Simulation summary

With r2SCAN, we obtain for a F interstitial defect complexed with a P dopant on a Si site (Fᵢ–P_Si) in zinc-blende Si₀.₅Ge₀.₅ (ordered alloy phase, net charge 0) (remark: such values missed their lab check; one k-point can split like atoms by about 0.3 eV) an initial-state Ge 2p binding-energy shift from the perfect crystal (one atom 3.7 Å from the defect's centre, the highest in value of 3 sorts there) of 0.42 eV, an initial-state Si 2p binding-energy shift from the perfect crystal (one atom 4.1 Å from the defect's centre) of 0.07 eV, an initial-state Si 2p binding-energy shift from the perfect crystal (mean over 2 atoms 4.9 Å from the defect's centre) of 0.10 eV, an initial-state Ge 2p binding-energy shift from the perfect crystal (one atom 5.0 Å from the defect's centre) of -0.29 eV and an initial-state Si 2p binding-energy shift from the perfect crystal (one atom 5.0 Å from the defect's centre) of 0.09 eV. Calculations on Ti on Ge's site in diamond-cubic Ge (Fd-3m) (at the measured lattice, charge 0) with r2SCAN (remark: such values missed their lab check; one k-point can split like atoms by about 0.3 eV) yield an initial-state Ge 2p binding-energy shift from the perfect crystal (mean over 4 atoms 2.5 Å from the defect's centre) of -0.58 eV and an initial-state Ge 2p binding-energy shift from the perfect crystal (mean over 11 atoms 4.0 Å from the defect's centre) of 0.01 eV.